First-principles data

linear response in r2SCAN run on cubic CuSn₃As₄ in P-43m, no. 215 finished: electron-phonon mass enhancement parameter λ = 0.67
r2SCAN+rVV10 run on tetragonal Cs₂RbKI₄ in P4/mmm, no. 123 finished: average volume per atom = 43 A^3/atom
DFT (r2SCAN) run on cubic PaS in Fm-3m, no. 225 finished: largest local moment = 0.49 μ_B, volume magnetization μ_0M = 0.20 T, absolute value of the spin polarization at E_F = 62 %, energetic preference for ferromagnetism over the lowest-lying alternative ordering = 8 meV per magnetic atom
DFT (r2SCAN) run on rhombohedral KPtCd₄As₂ in R-3m, no. 166 finished: average volume per atom = 25 A^3/atom
DFT (PBE) run on tetragonal YbMgGaH in P4/nmm, no. 129 finished: enthalpy of formation = -0.4 eV/atom
r2SCAN, for the best-conducting or the mean polarisation run on hexagonal LiAuAl in P6₃/mmc, no. 194 finished: E_pl of the lowest plasmon mode (best-conducting or average polarization) = 10.89 eV
DFT (r2SCAN) run on MgAlCH in P63mc finished: net spin moment = 0.0 μB per atom
r2SCAN+rVV10 run on orthorhombic Cs₂Sn₂O₃ in Pnma, no. 62 finished: m_h* along the heaviest direction = 6.72 m0, energy separation to the next band at the valence band maximum = 0.19 eV, minimum interband spacing to the next-higher band over near-edge electron states = 0.00 eV, minimum splitting between the top two valence bands near the VBM = 0.00 eV, abs(E_c↑ − E_c↓) = 0.00 eV, absolute VBM offset between spin channels = 0.00 eV
DFT (PBE) run on KMg2Au4 in I4/mmm finished: enthalpy of formation = -0.4 eV/atom
DFT (PBEsol) run on Y2PaCH4 in R3m finished: PBEsol (∂P/∂T)_V at 300 K = 1.93 MPa/K, PBEsol magnitude of the mean linear thermal expansivity at T = 300 K = 6.1 ×10⁻⁶ K⁻¹
DFT (PBEsol) run on tetragonal TiPd₃Cd₂H in P4/mmm, no. 123 finished: average volume per atom = 14 A^3/atom
DFT (r2SCAN) run on K2Zr(BO3)2 in R-3m finished: net spin moment = 0.0 μB per atom
DFT (r2SCAN) run on rhombohedral BeBC₃N₃ in R3m, no. 160 finished: net spin moment = 0.0 μB per atom
DFT (r2SCAN) run on tetragonal Li₂MgGeS₄ in I-4, no. 82 finished: enthalpy of formation = -1.2 eV/atom
isotropic Eliashberg theory in PBEsol run on cubic MgAl₃ in Pm-3m, no. 221 finished: T_c (isotropic Migdal–Eliashberg) = 0.4 K
r2SCAN+rVV10 run on orthorhombic Rb₂TeS₂ in Imm2, no. 44 finished: density = 3.84 g/cm3, signed distance to the hull of all other phases (positive above) = 31 meV atom⁻¹, cohesive energy of the solid = 3.03 eV/atom
DFT (r2SCAN) run on tetragonal K₂AuH₂ in I4/mmm, no. 139 finished: minimum eigenvalue of the electron-phonon resistivity tensor ρ_e-ph at 300 K = 42.40 μΩ·cm
DFT (PBE) run on orthorhombic LuSeF in Cmcm, no. 63 finished: net spin moment = 0.0 μB per atom
r2SCAN+rVV10 run on orthorhombic TlInSnTe₄ in I222, no. 23 finished: net spin moment = 0.0 μB per atom
r2SCAN+rVV10 run on tetragonal Zr₅Te₄ in I4/m, no. 87 finished: density = 7.12 g/cm3, signed distance to the hull of all other phases (positive above) = -7 meV atom⁻¹, cohesive energy of the solid = 5.42 eV/atom, DOS at the Fermi level = 0.62 per eV per atom
hybrid DFT (HSE06) run on Ba3SeS2 in P-3m1 finished: calculated E_g^dir = 3.15 eV
r2SCAN+rVV10 run on orthorhombic silver tetraiodozincate (Ag₂ZnI₄) in Pmn2₁, no. 31 finished: average volume per atom = 35 A^3/atom
isotropic Eliashberg theory in PBEsol run on cubic Ba₂CdBi in Fm-3m, no. 225 finished: T_c (isotropic Migdal–Eliashberg) = 3.0 K
HSE06 with spin-orbit coupling run on orthorhombic Na₂NiAs₂ in Cmcm, no. 63 finished: difference between the direct and fundamental band gaps (HSE06+SOC) = 0.00 eV, HSE06 band gap reduction due to spin-orbit coupling = -0.01 eV